Relaxed structures from a DFT study of these cases:
- C on O's site with added H near the interface of amorphous HfO2 on amorphous In2O3
- C on O's site near the interface of amorphous HfO2 on amorphous In2O3

They can include metastable forms and reference structures, such as a clean host or a free molecule. Learned potentials proposed many of the starting structures, and made any amorphous part.

A periodic cell (CHHf40In52O157, net moment 1 μB), relaxed in r2SCAN:
251
Lattice="11 0 0 0 11 0 0 0 26.2338" pbc="T T T"
O 7.812 3.684 -0.003
O 9.566 7.116 0.228
Hf 7.728 8.109 0.216
Hf 5.775 5.377 0.347
O 5.83 9.392 0.313
O 0.039 4.582 0.435
In 1.905 5.65 0.504
O 4.042 6.333 0.458
In 9.848 0.233 0.645
O 1.085 0.852 0.556
O 7.748 0.887 0.744
O 2.758 3.659 0.995
O 2.766 9.712 1.058
In 4.144 8.211 1.294
In 5.765 0.29 1.437
In 0.797 2.917 1.446
O 3.831 1.26 1.6
O 6.732 6.975 1.584
O 8.719 9.349 1.6
In 10.834 8.288 1.826
O 9.941 1.988 1.898
O 1.701 7.25 2.004
In 7.961 2.866 2.081
O 5.655 4.535 2.139
In 2.167 0.165 2.439
O 6.156 1.972 2.663
In 4.247 3.033 2.73
O 1.076 4.774 2.928
O 0.254 10.171 3.014
O 8.286 4.679 3.197
O 1.425 1.96 3.314
O 4.392 7.433 3.289
In 7.638 9.229 3.326
O 5.743 10.183 3.335
In 6.464 5.984 3.459
In 10.221 5.367 3.641
O 10.107 7.487 3.682
In 2.458 6.381 3.752
In 10.346 1.399 3.936
O 8.327 1.965 4.088
O 3.551 4.483 4.195
O 2.82 10.492 4.411
O 7.184 7.637 4.474
In 6.475 0.936 4.607
O 4.444 1.988 4.673
In 1.612 3.608 4.717
O 10.479 3.413 4.779
In 4.365 8.993 4.771
In 0.891 9.508 4.93
O 8.143 10.432 4.919
O 2.344 7.979 5.205
In 8.35 3.682 5.39
O 6.427 5.101 5.408
O 1.31 5.585 5.606
In 8.958 7.586 5.616
O 10.917 0.447 5.706
O 9.304 5.567 5.709
In 4.881 3.724 5.839
In 3.347 0.875 6.09
O 6.792 2.522 6.167
O 10.489 8.835 6.429
O 5.434 10.823 6.364
O 1.953 2.564 6.505
O 4.677 7.998 6.614
In 9.171 10.539 6.683
In 2.693 6.696 6.978
In 10.786 5.058 7.093
In 6.046 6.393 7.106
O 4.224 5.193 7.249
O 7.635 7.954 7.217
H 2.288 9.484 7.318
In 0.323 1.714 7.494
O 4.375 2.311 7.517
O 9.714 3.168 7.47
C 2.664 10.48 7.608
In 6.234 1.409 7.789
In 5.774 9.337 8.021
O 1.598 4.941 8.179
O 7.664 10.89 8.164
O 10.47 0 8.392
O 10.219 6.658 8.405
In 3.025 3.522 8.505
O 7.373 5.131 8.577
O 1.838 7.62 8.641
In 0.2 8.855 8.588
O 3.523 10.401 8.665
In 8.238 7.137 9.108
O 5.912 7.438 9.061
In 8.707 3.551 9.349
O 1.458 2.138 9.382
O 6.606 2.402 9.619
O 9.428 8.886 9.71
In 0.887 5.991 9.811
In 8.9 10.934 9.929
O 10.418 4.464 10.049
In 2.263 0.35 10.106
In 6.005 4.551 10.097
O 5.853 9.974 10.143
O 4.023 4.144 10.198
O 1.021 9.843 10.615
O 9.38 1.87 10.652
In 5.53 0.923 10.821
In 0.318 2.944 11.117
In 5.481 8.011 11.071
O 7.801 7.392 11.191
O 7.77 4.274 11.327
O 3.424 7.356 11.28
O 3.583 1.154 11.456
O 0.357 7.113 11.472
O 1.638 4.723 11.59
O 5.667 5.922 11.692
In 9.608 8.269 11.81
In 3.643 5.358 11.982
In 1.886 8.514 11.976
O 8.887 10.276 12.017
O 6.773 1.032 12.406
In 8.209 2.587 12.441
O 0.928 1.547 12.69
In 7.572 5.92 12.708
O 10.191 3.661 12.909
In 0.104 5.516 12.954
O 4.465 3.684 13.142
O 5.771 8.716 13.105
In 2.974 2.297 13.156
O 0.099 9.031 13.326
In 10.434 10.993 13.264
O 9.411 6.806 13.421
In 7.173 10.219 13.377
O 3.076 9.086 13.576
O 9.217 1.549 14.012
O 7.155 3.44 14.18
O 1.597 3.861 14.23
O 3.947 6.083 14.155
Hf 0.072 2.631 14.617
O 6.675 6.012 14.58
O 3.621 1.027 14.659
O 0.737 6.415 14.736
Hf 4.494 8.091 14.694
O 8.699 9.305 14.717
Hf 5.383 4.32 14.831
In 2.21 10.453 14.857
O 0.449 0.542 15.112
Hf 10.407 8.037 15.146
O 6.865 0.377 15.188
Hf 2.402 5.506 15.513
Hf 7.914 2.22 15.644
O 9.659 3.638 15.663
O 1.179 8.823 15.713
O 6.151 8.439 15.793
O 3.576 3.868 15.936
O 3.841 9.754 16.094
Hf 4.903 0.622 16.23
O 5.882 2.615 16.294
O 9.2 6.543 16.266
O 3.32 7.184 16.309
Hf 7.124 6.857 16.445
Hf 8.076 10.096 16.532
O 9.125 0.852 16.609
O 0.878 2.436 16.607
O 5.681 5.378 16.725
O 10.042 9.392 16.913
Hf 9.375 4.757 17.298
Hf 0.072 0.768 17.419
O 1.71 5.059 17.358
Hf 2.267 8.53 17.375
O 8.025 3.247 17.493
O 6.235 10.72 17.508
O 3.656 1.185 17.66
Hf 2.551 3.133 17.657
O 7.817 8.382 17.747
O 1.522 10.43 17.853
Hf 6.224 4.003 18.016
O 0.649 7.488 18.106
O 7.638 5.632 18.246
O 4.38 3.463 18.559
O 10.592 4.461 18.791
Hf 9.935 8.621 18.824
O 8.48 10.38 18.83
O 1.482 1.678 18.964
O 10.067 1.569 19.051
Hf 6.568 9.672 19.147
O 3.155 9.061 19.185
O 5.827 7.837 19.334
Hf 2.916 0.159 19.383
Hf 1.196 5.833 19.356
O 3.129 6.295 19.529
O 2.119 3.903 19.634
O 9.042 7.207 19.896
O 4.958 10.703 19.938
Hf 0.229 2.936 20.142
O 6.13 4.46 20.09
Hf 7.142 6.399 20.21
O 10.52 9.915 20.235
Hf 8.94 0.601 20.444
Hf 4.094 3.659 20.533
Hf 4.02 7.682 20.476
O 7.207 1.796 20.601
O 0.491 7.426 20.611
O 3.668 1.699 20.793
O 7.197 10.241 21.072
O 0.283 4.91 21.183
O 1.928 10.76 21.216
O 8.436 5.128 21.269
O 9.579 2.49 21.36
O 5.475 6.668 21.463
Hf 5.636 0.768 21.556
Hf 0.858 9.095 21.712
Hf 7.454 3.49 21.841
Hf 9.906 6.523 21.83
O 1.091 2.47 21.995
O 3.199 4.72 21.97
O 7.802 7.586 21.996
O 2.785 8.084 22.009
O 5.377 2.842 22.158
O 9.346 0.119 22.385
O 10.026 8.518 22.614
O 4.268 10.915 22.74
Hf 2.486 1.071 22.822
Hf 8.07 9.551 22.895
Hf 1.329 4.44 23.016
O 6.452 4.804 23.162
O 0.708 6.473 23.162
Hf 10.234 1.798 23.307
Hf 6.445 6.827 23.35
O 6.799 0.337 23.53
O 8.209 2.79 23.534
Hf 4.445 4.401 23.619
O 6.171 8.854 23.633
O 0.829 0.611 23.844
O 3 2.828 23.808
O 1.17 9.049 23.797
O 9.292 6.26 23.875
O 4.527 6.457 23.875
O 10.77 3.664 24.019
Hf 2.624 7.317 23.971
O 2.516 5.22 24.509
Hf 5.041 10.3 24.551
Hf 10.498 7.868 24.663
O 3.169 0.449 24.849
O 8.612 8.991 24.784
O 3.529 8.909 24.917
O 9.364 1.141 25.037
Hf 7.431 1.783 25.124
O 6.919 6.558 25.34
In 9.445 4.792 25.377
O 5.054 3.829 25.472
Hf 1.772 10.141 25.517
O 5.513 1.078 25.619
O 1.299 7.345 25.588
In 3.588 2.234 25.888
O 10.898 9.493 26.212

A periodic cell (CHHf40In52O157, charge +3), relaxed in r2SCAN:
251
Lattice="11 0 0 0 11 0 0 0 26.2338" pbc="T T T"
O 10.917 9.533 0.002
O 9.591 7.169 0.232
Hf 7.765 8.143 0.21
Hf 5.837 5.381 0.313
O 5.858 9.432 0.34
In 1.924 5.659 0.449
O 4.076 6.316 0.439
O 0.038 4.608 0.452
In 9.854 0.272 0.62
O 1.103 0.88 0.578
O 7.762 0.942 0.737
O 2.774 3.679 0.993
O 2.766 9.722 1.098
In 4.164 8.223 1.172
In 5.774 0.329 1.421
In 0.819 2.935 1.432
O 3.842 1.286 1.606
O 6.779 6.987 1.559
O 8.739 9.411 1.625
In 10.867 8.322 1.823
O 9.972 2.009 1.911
In 7.983 2.874 2.034
O 1.694 7.225 1.975
O 5.678 4.567 2.128
In 2.189 0.195 2.451
O 6.178 2.006 2.648
In 4.269 3.083 2.682
O 1.08 4.749 2.946
O 0.325 10.173 3.086
O 8.294 4.672 3.201
O 4.421 7.443 3.21
O 1.447 1.977 3.346
In 7.639 9.314 3.323
In 6.448 6.052 3.413
O 5.742 10.257 3.377
In 10.232 5.369 3.577
O 10.101 7.464 3.628
In 2.482 6.385 3.698
In 10.384 1.433 3.941
O 8.363 1.962 4.069
O 3.541 4.519 4.169
O 7.192 7.693 4.435
O 2.892 10.584 4.498
In 6.49 1.021 4.589
O 4.495 2.095 4.641
In 1.628 3.619 4.725
In 4.376 8.989 4.664
O 10.498 3.43 4.869
In 0.993 9.577 5.005
O 8.039 10.441 5.02
O 2.401 7.986 5.132
In 8.327 3.74 5.292
O 6.427 5.189 5.377
In 8.991 7.603 5.509
O 1.313 5.586 5.613
O 10.925 0.484 5.722
O 9.289 5.59 5.689
In 4.867 3.858 5.806
In 3.436 0.989 6.052
O 6.82 2.601 6.138
O 10.507 8.832 6.358
O 5.372 0.014 6.511
O 4.845 8.22 6.537
O 1.945 2.501 6.551
In 9.231 10.529 6.674
In 10.781 5.02 7.013
In 6.003 6.485 7.033
In 2.535 6.804 7.007
O 4.158 5.386 7.154
O 7.758 7.995 7.179
O 2.4 10.384 7.241
O 4.396 2.505 7.439
In 0.273 1.726 7.537
O 9.731 3.192 7.559
In 6.245 1.524 7.768
In 6.116 9.381 7.855
O 7.717 10.963 8.139
O 1.581 5.029 8.22
C 3.057 10.289 8.322
O 10.277 6.595 8.39
O 10.515 10.977 8.375
In 2.937 3.493 8.511
In 0.324 8.673 8.485
O 7.332 5.095 8.566
H 3.261 9.287 8.717
O 3.458 0.302 8.947
O 5.997 7.481 8.946
In 8.275 7.085 9.062
O 1.325 2.218 9.44
In 8.629 3.551 9.367
O 6.49 2.362 9.634
O 9.52 8.845 9.635
In 0.762 5.857 9.892
O 5.737 9.988 9.938
In 8.994 10.893 9.906
In 5.925 4.532 10.063
O 3.942 4.163 10.161
O 10.217 4.532 10.216
O 1.226 9.731 10.409
O 9.293 1.872 10.611
In 1.941 0.594 10.657
In 5.422 0.849 10.798
In 5.415 8.034 10.9
O 3.319 7.367 10.975
O 7.811 7.368 11.103
In 0.173 2.981 11.177
O 7.63 4.218 11.348
O 0.348 7.093 11.461
O 3.603 1.302 11.584
O 1.568 4.701 11.607
O 5.596 5.993 11.556
In 9.592 8.25 11.765
In 3.584 5.428 11.919
In 1.884 8.478 11.958
O 8.858 10.248 11.962
O 6.716 0.964 12.348
In 8.118 2.536 12.448
O 0.947 1.431 12.489
In 7.463 5.953 12.642
O 5.717 8.714 12.907
O 10.134 3.639 12.952
In 0.024 5.512 12.984
O 4.483 3.822 13.133
In 2.988 2.428 13.26
O 0.115 8.979 13.268
O 9.332 6.8 13.379
O 3.108 9.207 13.448
In 7.101 10.173 13.363
In 10.22 10.831 13.5
O 3.625 6.305 13.926
O 9.187 1.55 14.011
O 7.179 3.376 14.219
O 1.568 3.819 14.19
O 6.456 6.007 14.465
Hf 0.022 2.622 14.632
Hf 4.466 8.122 14.573
O 8.799 9.43 14.62
O 3.62 1.067 14.675
O 0.635 6.33 14.807
In 2.213 10.485 14.794
Hf 5.433 4.225 14.856
O 0.462 0.569 15.074
O 6.873 0.353 15.163
Hf 10.402 7.988 15.159
Hf 2.409 5.535 15.475
O 6.244 8.487 15.506
Hf 7.923 2.163 15.7
O 9.649 3.595 15.701
O 1.19 8.834 15.654
O 3.574 3.891 15.865
O 3.845 9.745 16.03
Hf 4.908 0.617 16.237
O 9.071 6.492 16.171
O 5.886 2.579 16.311
O 3.4 7.179 16.259
Hf 7.058 6.865 16.385
Hf 8.058 10.03 16.522
O 9.172 0.775 16.602
O 0.907 2.463 16.581
O 5.711 5.327 16.697
O 9.927 9.102 16.892
Hf 9.333 4.771 17.308
O 1.777 5.077 17.348
Hf 2.332 8.56 17.312
Hf 0.102 0.85 17.46
O 8.032 3.218 17.53
O 6.274 10.778 17.508
O 3.63 1.161 17.642
Hf 2.568 3.156 17.651
O 7.531 8.379 17.659
O 1.419 10.391 17.884
O 0.754 7.478 18.049
Hf 6.248 3.997 18.052
O 7.627 5.642 18.247
O 4.391 3.46 18.54
O 10.61 4.505 18.751
O 8.554 10.287 18.812
Hf 10.131 8.64 18.917
O 10.053 1.621 19.039
O 1.484 1.703 18.953
O 3.178 9.075 19.138
Hf 6.589 9.685 19.141
Hf 1.241 5.853 19.318
Hf 2.924 0.169 19.394
O 5.811 7.883 19.398
O 2.127 3.918 19.618
O 3.17 6.283 19.556
O 9.034 7.301 19.846
O 4.963 10.727 19.924
Hf 0.224 2.984 20.139
O 6.127 4.493 20.09
Hf 7.144 6.444 20.202
O 10.575 10.017 20.295
Hf 8.95 0.61 20.434
Hf 4.098 3.698 20.522
O 0.466 7.529 20.526
Hf 4.027 7.706 20.485
O 7.219 1.833 20.583
O 3.683 1.728 20.772
O 0.294 4.97 21.15
O 7.22 10.285 21.055
O 8.452 5.176 21.244
O 1.971 10.786 21.226
O 9.587 2.524 21.349
Hf 5.64 0.812 21.524
O 5.476 6.673 21.47
Hf 0.889 9.143 21.746
Hf 7.47 3.531 21.827
Hf 9.912 6.577 21.816
O 1.102 2.514 21.981
O 3.204 4.744 21.968
O 7.819 7.617 21.985
O 2.793 8.13 22.013
O 5.386 2.884 22.142
O 9.335 0.172 22.386
O 10.04 8.564 22.614
O 4.29 10.964 22.741
Hf 2.498 1.115 22.823
Hf 8.081 9.592 22.894
Hf 1.338 4.49 22.989
O 0.738 6.541 23.108
O 6.476 4.836 23.168
Hf 10.249 1.84 23.293
Hf 6.448 6.863 23.335
O 6.819 0.374 23.539
O 8.225 2.841 23.528
Hf 4.464 4.429 23.605
O 6.186 8.892 23.626
O 0.839 0.651 23.836
O 3.022 2.857 23.809
O 1.195 9.096 23.819
O 9.334 6.299 23.868
O 4.535 6.485 23.874
O 10.79 3.709 24.007
Hf 2.641 7.351 23.969
O 2.512 5.255 24.498
Hf 5.059 10.344 24.532
Hf 10.511 7.91 24.659
O 8.638 9.046 24.787
O 3.179 0.47 24.853
O 9.379 1.2 25.035
O 3.559 8.923 24.969
Hf 7.438 1.814 25.09
O 6.941 6.614 25.323
In 9.466 4.814 25.354
O 5.073 3.842 25.457
Hf 1.792 10.172 25.537
O 5.523 1.107 25.619
O 1.307 7.371 25.576
In 3.606 2.263 25.87
O 7.809 3.753 26.23

A periodic cell (CHHf40In52O157, charge +3), relaxed in r2SCAN:
251
Lattice="11 0 0 0 11 0 0 0 26.2338" pbc="T T T"
O 7.82 3.756 0.017
O 10.923 9.519 0.005
O 9.603 7.14 0.216
Hf 7.768 8.122 0.208
Hf 5.879 5.345 0.322
O 5.87 9.396 0.338
In 1.947 5.638 0.426
O 4.113 6.276 0.432
O 0.057 4.597 0.481
In 9.856 0.259 0.622
O 1.104 0.868 0.578
O 7.77 0.933 0.745
O 2.791 3.666 0.995
In 4.144 8.194 1.142
O 2.773 9.716 1.072
In 5.789 0.297 1.425
In 0.839 2.917 1.44
O 3.864 1.276 1.604
O 6.848 6.927 1.565
O 8.757 9.379 1.621
In 10.892 8.304 1.824
O 9.978 1.998 1.915
O 1.736 7.219 1.937
In 7.994 2.865 2.071
O 5.719 4.516 2.134
In 2.204 0.175 2.442
O 6.199 1.964 2.674
In 4.296 3.044 2.71
O 1.14 4.754 2.977
O 0.326 10.163 3.104
O 8.347 4.652 3.232
O 4.462 7.396 3.165
O 1.471 1.966 3.34
In 7.649 9.252 3.312
In 6.525 5.98 3.421
O 5.775 10.21 3.356
In 10.275 5.342 3.61
In 2.539 6.341 3.642
O 10.156 7.444 3.643
In 10.401 1.418 3.932
O 8.379 1.959 4.117
O 3.607 4.472 4.205
O 7.235 7.635 4.446
O 2.95 10.534 4.377
In 6.521 0.97 4.593
In 4.387 8.943 4.61
O 4.521 2.017 4.682
O 10.539 3.426 4.839
In 1.674 3.588 4.751
In 1.013 9.54 5.013
O 8.042 10.388 5.009
O 2.424 7.925 5.069
In 8.41 3.703 5.397
O 6.51 5.087 5.38
In 9.037 7.617 5.519
O 10.855 0.526 5.744
O 1.425 5.538 5.67
In 4.946 3.737 5.843
O 9.371 5.608 5.754
In 3.446 0.865 6.065
O 6.848 2.53 6.201
O 10.5 8.867 6.404
O 4.822 8.023 6.456
O 5.377 10.888 6.468
O 1.972 2.441 6.551
In 9.187 10.554 6.685
O 2.21 10.234 6.812
In 2.835 6.689 6.869
In 6.139 6.405 7.025
In 10.873 5.146 7.099
O 4.332 5.206 7.232
O 7.753 7.926 7.185
In 0.218 1.815 7.494
O 4.364 2.296 7.521
O 9.693 3.299 7.506
In 6.239 1.417 7.795
In 5.964 9.319 7.851
C 2.045 10.089 8.076
O 7.635 10.861 8.173
O 1.631 4.948 8.268
H 2.228 7.571 8.264
O 10.355 0.149 8.404
In 2.956 3.404 8.548
O 10.504 6.816 8.47
O 7.385 5.173 8.57
In 0.236 8.932 8.625
O 2.83 10.721 8.828
O 5.943 7.5 8.957
In 8.329 7.143 9.077
O 1.311 2.175 9.435
In 8.629 3.581 9.37
O 6.536 2.406 9.603
O 9.412 8.936 9.651
In 0.902 5.886 9.927
O 5.509 10.068 9.888
In 5.928 4.604 10.031
In 8.892 10.966 9.957
O 10.278 4.561 10.103
O 3.967 4.14 10.178
In 1.869 0.506 10.639
O 9.274 1.925 10.643
In 5.419 0.936 10.801
O 0.843 9.775 10.765
In 5.267 8.089 10.865
O 3.187 7.346 10.979
In 0.186 3.008 11.146
O 7.835 7.369 11.09
O 7.615 4.274 11.34
O 3.546 1.309 11.471
O 5.553 6.057 11.527
O 0.3 7.07 11.489
O 1.571 4.694 11.633
In 9.583 8.279 11.784
In 3.58 5.41 11.935
O 8.811 10.261 11.997
In 1.81 8.451 12.066
O 6.72 0.992 12.335
O 0.962 1.501 12.519
In 8.115 2.591 12.456
In 7.411 6.013 12.639
O 10.12 3.65 12.923
O 5.685 8.722 12.868
In 10.974 5.523 13.001
O 4.461 3.8 13.135
In 2.952 2.41 13.205
O 9.283 6.813 13.402
O 0.053 8.944 13.353
In 7.062 10.181 13.37
O 3.097 9.217 13.464
In 10.188 10.823 13.524
O 3.57 6.316 13.907
O 9.178 1.565 14.006
O 7.171 3.405 14.224
O 1.555 3.841 14.203
O 6.37 6.038 14.45
O 3.621 1.073 14.643
Hf 0.025 2.623 14.616
Hf 4.457 8.11 14.572
O 8.766 9.44 14.639
O 0.604 6.333 14.821
In 2.209 10.496 14.822
Hf 5.409 4.219 14.863
O 0.448 0.566 15.071
O 6.857 0.37 15.155
Hf 10.381 7.99 15.186
Hf 2.381 5.53 15.468
O 6.236 8.503 15.478
Hf 7.921 2.174 15.695
O 9.647 3.603 15.691
O 1.186 8.837 15.672
O 3.563 3.898 15.871
O 3.843 9.749 16.036
Hf 4.898 0.625 16.229
O 9.039 6.492 16.172
O 5.88 2.585 16.308
O 3.4 7.177 16.251
Hf 7.037 6.875 16.38
Hf 8.041 10.043 16.525
O 9.162 0.783 16.601
O 0.902 2.456 16.574
O 5.709 5.323 16.695
O 9.912 9.112 16.907
Hf 9.323 4.772 17.303
O 1.759 5.078 17.346
Hf 2.33 8.553 17.316
Hf 0.092 0.851 17.462
O 8.028 3.22 17.527
O 6.262 10.793 17.506
O 3.614 1.166 17.629
O 7.496 8.387 17.646
Hf 2.558 3.159 17.651
O 1.412 10.391 17.889
O 0.744 7.478 18.046
Hf 6.243 3.996 18.054
O 7.616 5.644 18.247
O 4.384 3.46 18.538
O 10.599 4.504 18.75
O 8.542 10.287 18.816
Hf 10.132 8.645 18.924
O 10.045 1.621 19.041
O 1.475 1.706 18.952
O 3.178 9.082 19.138
Hf 6.577 9.694 19.141
Hf 1.231 5.852 19.316
Hf 2.918 0.173 19.392
O 5.807 7.891 19.402
O 3.159 6.292 19.54
O 2.121 3.921 19.617
O 9.024 7.308 19.839
O 4.958 10.741 19.921
Hf 0.216 2.986 20.14
O 6.122 4.49 20.09
Hf 7.14 6.444 20.2
O 10.57 10.024 20.299
Hf 8.944 0.61 20.438
Hf 4.095 3.696 20.522
O 0.459 7.532 20.522
Hf 4.022 7.704 20.48
O 7.217 1.833 20.584
O 3.674 1.73 20.776
O 0.288 4.968 21.148
O 7.213 10.284 21.058
O 8.45 5.175 21.237
O 1.967 10.789 21.223
O 9.582 2.525 21.354
Hf 5.639 0.813 21.529
O 5.471 6.671 21.464
Hf 0.886 9.145 21.744
Hf 7.47 3.53 21.83
Hf 9.906 6.575 21.816
O 1.097 2.516 21.983
O 3.202 4.742 21.965
O 7.818 7.612 21.987
O 2.788 8.134 22.004
O 5.384 2.882 22.142
O 9.332 0.172 22.391
O 10.038 8.562 22.611
O 4.288 10.958 22.739
Hf 2.498 1.115 22.822
Hf 8.081 9.59 22.897
Hf 1.334 4.487 22.986
O 0.743 6.539 23.096
O 6.474 4.836 23.16
Hf 10.245 1.843 23.3
Hf 6.439 6.861 23.331
O 6.816 0.372 23.541
O 8.219 2.834 23.531
Hf 4.464 4.424 23.605
O 6.187 8.89 23.622
O 0.838 0.652 23.837
O 3.026 2.853 23.809
O 1.195 9.096 23.814
O 9.344 6.29 23.864
O 4.527 6.483 23.859
O 10.791 3.711 24.02
Hf 2.639 7.348 23.955
O 2.515 5.246 24.493
Hf 5.061 10.337 24.529
Hf 10.516 7.904 24.654
O 8.642 9.036 24.788
O 3.183 0.469 24.851
O 9.378 1.197 25.04
O 3.561 8.914 24.959
Hf 7.44 1.815 25.102
O 6.938 6.604 25.316
O 5.102 3.819 25.445
In 9.485 4.832 25.386
Hf 1.792 10.174 25.528
O 5.533 1.084 25.628
O 1.312 7.356 25.562
In 3.626 2.255 25.875

A periodic cell (CHHf40In52O157, charge +3), relaxed in r2SCAN:
251
Lattice="11 0 0 0 11 0 0 0 26.2338" pbc="T T T"
O 7.809 3.752 0.012
O 9.589 7.161 0.215
Hf 7.751 8.143 0.177
Hf 5.827 5.384 0.323
O 5.865 9.431 0.309
In 1.92 5.677 0.422
O 0.043 4.621 0.451
O 4.075 6.326 0.458
In 9.855 0.273 0.618
O 1.091 0.894 0.567
O 7.762 0.94 0.739
O 2.77 3.692 0.993
O 2.759 9.734 1.072
In 4.17 8.249 1.158
In 5.772 0.339 1.4
In 0.811 2.949 1.427
O 3.838 1.291 1.594
O 6.795 7.001 1.581
O 8.743 9.386 1.595
In 10.827 8.307 1.783
O 9.962 2.019 1.908
O 1.66 7.248 1.946
In 7.985 2.879 2.058
O 5.681 4.566 2.139
In 2.164 0.199 2.417
O 6.179 2.007 2.653
In 4.252 3.09 2.67
O 1.093 4.793 2.959
O 0.267 10.198 3.036
O 8.312 4.671 3.236
O 4.389 7.495 3.198
O 1.453 1.988 3.33
In 7.603 9.233 3.26
O 5.738 10.221 3.292
In 6.506 5.998 3.431
In 10.243 5.38 3.641
In 2.504 6.401 3.633
O 10.139 7.503 3.686
In 10.389 1.422 3.923
O 8.361 1.937 4.111
O 3.553 4.545 4.184
O 7.171 7.663 4.45
O 2.785 10.534 4.477
In 6.491 0.962 4.55
O 4.448 2.08 4.595
In 1.623 3.639 4.721
In 4.363 9.029 4.664
O 10.493 3.432 4.795
In 0.873 9.49 4.92
O 8.092 10.351 4.942
O 2.349 7.975 5.109
In 8.372 3.687 5.383
O 6.461 5.125 5.404
In 8.965 7.615 5.533
O 10.92 0.469 5.716
O 1.312 5.575 5.662
In 4.898 3.778 5.78
O 9.315 5.6 5.751
In 3.36 0.948 5.953
O 6.782 2.532 6.158
O 5.335 10.851 6.159
O 10.479 8.847 6.428
O 1.898 2.52 6.524
O 4.716 7.987 6.492
In 9.179 10.572 6.643
In 2.713 6.745 6.869
In 10.799 5.105 7.12
In 6.05 6.368 7.111
O 4.21 5.235 7.207
O 7.679 7.891 7.18
O 4.303 2.368 7.41
O 9.662 3.214 7.443
In 0.231 1.724 7.524
O 2.643 10.672 7.589
In 6.108 1.406 7.732
In 5.965 9.32 7.687
H 1.814 8.015 8.047
O 7.529 10.857 8.001
O 1.674 5.204 8.241
O 10.336 0.018 8.395
In 2.946 3.552 8.463
O 10.352 6.744 8.481
O 7.297 5.162 8.597
In 0.153 8.909 8.611
C 3.223 10.867 8.702
O 4.509 10.814 8.825
O 5.91 7.652 8.997
In 8.256 7.128 9.105
O 1.338 2.235 9.344
In 8.572 3.464 9.304
O 6.502 2.347 9.563
O 9.354 8.89 9.695
O 10.295 4.4 9.94
In 0.766 5.849 9.944
In 8.53 10.821 9.986
In 5.936 4.494 10.129
O 3.948 4.16 10.152
In 1.984 0.478 10.45
O 1.01 9.643 10.497
O 6.489 10.071 10.518
O 9.206 1.804 10.574
In 5.486 0.86 10.883
In 5.577 8.053 11.045
In 0.164 2.914 11.083
O 3.392 7.385 11.099
O 7.825 7.306 11.162
O 7.708 4.232 11.291
O 3.598 1.21 11.532
O 0.325 7.069 11.497
O 1.573 4.679 11.597
O 5.636 5.96 11.621
In 9.581 8.254 11.83
In 3.606 5.414 11.947
In 1.874 8.453 12.005
O 8.887 10.26 12.056
O 0.942 1.304 12.275
In 8.166 2.579 12.448
O 6.689 1.124 12.5
In 7.523 5.88 12.717
O 10.175 3.603 12.867
In 0.06 5.473 13.024
O 4.48 3.758 13.094
O 5.771 8.711 13.071
In 2.986 2.363 13.193
O 0.098 8.996 13.299
In 7.144 10.248 13.344
In 10.414 10.972 13.262
O 9.368 6.759 13.41
O 3.101 9.09 13.529
O 9.212 1.563 14.003
O 3.844 6.137 14.07
O 7.196 3.554 14.182
O 1.564 3.766 14.167
O 6.536 6.117 14.532
O 3.628 1.047 14.644
Hf 0.005 2.629 14.685
Hf 4.523 8.089 14.674
O 8.728 9.331 14.701
Hf 5.369 4.348 14.822
O 0.709 6.393 14.755
In 2.246 10.457 14.831
O 0.511 0.592 14.965
O 6.878 0.401 15.175
Hf 10.405 8.065 15.168
Hf 2.402 5.545 15.52
Hf 7.89 2.25 15.637
O 9.65 3.694 15.658
O 1.194 8.839 15.677
O 6.177 8.502 15.762
O 3.554 3.892 15.884
O 3.859 9.759 16.064
Hf 4.909 0.637 16.223
O 5.869 2.645 16.249
O 9.175 6.57 16.242
O 3.342 7.187 16.297
Hf 7.117 6.905 16.436
Hf 8.087 10.129 16.518
O 9.155 0.9 16.569
O 0.848 2.418 16.611
O 5.688 5.402 16.7
O 10.062 9.433 16.907
Hf 9.353 4.798 17.315
O 1.708 5.062 17.347
Hf 2.283 8.558 17.359
Hf 0.052 0.774 17.478
O 8.013 3.269 17.479
O 6.255 10.767 17.499
O 3.657 1.211 17.64
Hf 2.542 3.139 17.654
O 7.82 8.418 17.722
O 1.542 10.453 17.822
Hf 6.218 4.035 18.009
O 0.661 7.508 18.063
O 7.63 5.666 18.233
O 4.368 3.502 18.529
O 10.587 4.496 18.784
Hf 9.962 8.648 18.827
O 8.501 10.412 18.815
O 1.477 1.695 18.963
O 10.057 1.614 19.053
Hf 6.584 9.706 19.136
O 3.159 9.086 19.165
Hf 1.203 5.86 19.338
O 5.834 7.871 19.313
Hf 2.927 0.182 19.375
O 3.136 6.312 19.51
O 2.115 3.923 19.621
O 9.037 7.247 19.879
O 4.965 10.732 19.918
Hf 0.227 2.974 20.145
O 6.123 4.495 20.071
Hf 7.142 6.435 20.199
O 10.548 9.964 20.209
Hf 8.931 0.64 20.446
Hf 4.093 3.701 20.514
Hf 4.028 7.707 20.451
O 7.209 1.838 20.593
O 0.482 7.469 20.567
O 3.684 1.734 20.767
O 7.206 10.283 21.06
O 0.288 4.947 21.17
O 1.944 10.797 21.207
O 8.437 5.165 21.254
O 9.579 2.529 21.36
O 5.48 6.702 21.449
Hf 5.63 0.815 21.526
Hf 0.871 9.13 21.687
Hf 7.46 3.53 21.836
Hf 9.909 6.56 21.81
O 1.094 2.504 21.992
O 3.202 4.752 21.962
O 7.81 7.623 21.985
O 2.795 8.122 21.981
O 5.378 2.888 22.145
O 9.357 0.156 22.378
O 10.039 8.556 22.592
O 4.279 10.954 22.729
Hf 2.487 1.104 22.815
Hf 8.083 9.586 22.88
Hf 1.335 4.48 22.998
O 0.724 6.521 23.135
O 6.462 4.841 23.163
Hf 10.247 1.837 23.299
Hf 6.444 6.865 23.328
O 6.813 0.381 23.53
O 8.223 2.849 23.538
Hf 4.456 4.431 23.603
O 6.191 8.892 23.634
O 3.01 2.859 23.803
O 1.196 9.097 23.773
O 0.839 0.651 23.853
O 9.314 6.298 23.867
O 4.53 6.49 23.858
Hf 2.639 7.359 23.936
O 10.79 3.701 24.022
O 2.517 5.26 24.499
Hf 5.058 10.348 24.521
Hf 10.515 7.905 24.632
O 3.179 0.471 24.845
O 8.643 9.04 24.771
O 3.556 8.926 24.945
O 9.37 1.191 25.032
Hf 7.438 1.817 25.095
O 6.924 6.605 25.325
In 9.461 4.819 25.357
O 5.064 3.854 25.464
Hf 1.782 10.165 25.501
O 5.519 1.115 25.61
O 1.318 7.402 25.558
In 3.592 2.265 25.863
O 10.911 9.539 26.209
